Calculated properties

Q: What does PBEsol give for C15 Ni2Sc?
A: The density of states within about 0.2 eV of the Fermi energy is 0.723 states/eV per atom.

Q: What does HSE06 give for C10H8Br2F2Sb2Ni (P-1) (on the lattice of C10H8Br2F2Sb2Pt)?
A: The magnetic moment per atom is 0.08 μB/atom.

Q: What does HSE06 give for Co3PtSe4S4 (C2/m) (on the lattice of Co3NiSe4S4)?
A: The calculated energy band gap is 0.00 eV.

Task: estimate the MACE-MPA-0 (machine-learned potential) result for ZnMgPb2Se4 (Pmmm, #47).
Answer: formation energy from the elements -0.56 eV atom⁻¹

Q: What does r²SCAN+rVV10 give for SiSb4Te7 (P-3m1, #164) (+2.4% biaxial strain in the (0001) plane)?
A: The E(ε) − E(0) is 8.534 meV atom⁻¹ and the average in-plane normal stress (+ tensile, − compressive) is 1.774 GPa.

Q: What does HSE06 give for Cr2MnGeSe6 (R3, #146)?
A: The calculated energy band gap is 0.00 eV.

Q: What does HSE06+D3 give for indium monoselenide (InSe) (C2/m, #12)?
A: The shortest Se nearest-neighbour distance is 2.663 Å and the first-shell Se bond distance (max.) is 2.674 Å.

Q: What does r2SCAN give for GaTlCa2N2 (P4mm, #99)?
A: The formation energy from the elements is -0.68 eV atom⁻¹.